Calculated properties

low-density amorphous structure of InGaZnO₄ at 5.53 grams per cubic centimetre, O atom (neighbours Ga at 1.81 Å (which has 4 O), Zn at 1.95 Å (4 O), In at 2.12 Å (4 O); 4.93 Å from the defect) at an O vacancy holding one H (charge 0; as H on metal; the missing O was bonded to 1 In, 1 Ga and 1 Zn; nearest metals Zn at 1.8 Å, In at 2.4 Å, Ga at 2.8 Å, In at 3.2 Å and Zn at 3.4 Å) by HSE06 on r2SCAN geometries (remark: a learned potential made the glass; it may ionize in a larger cell; this form is never the stable one in HSE06) → integrated s spin density within the atom's PAW sphere 0.011 electrons, on-site p spin magnetisation within the PAW radius 0.075 electrons